We ran DFT-LDA on cubic K5Li3O4 (P-43m) (remark: doubtful: the cell and its end members may not have kept one structure) and found that its energy relative to the composition-weighted average of Li2O and K2O in their Fm-3m forms is 300.5 meV atom⁻¹.